HSE gives the point defect Ir_C in C (Fd-3m, No. 227) (charge 0, spin 1/2, about C3v symmetry, nucleus: Ir with 12 C at 1.84 to 2.58 Å, part of the defect and with the most spin) (remark: transition-metal guests' couplings missed their lab check; much of the isotropic part may be the PAW potential's error; the PAW potential made test molecules' isotropic parts too large; the orbital term is left out, and may be large; the isotropic part lacks core polarization; in a test radical the isotropic part was over 25% off the all-electron value) a principal ¹⁹³Ir hyperfine value (smallest in size) of -50.0 MHz, a principal ¹⁹³Ir hyperfine value (middle in size) of -50.0 MHz and a principal ¹⁹³Ir hyperfine value (largest in size) of 109 MHz.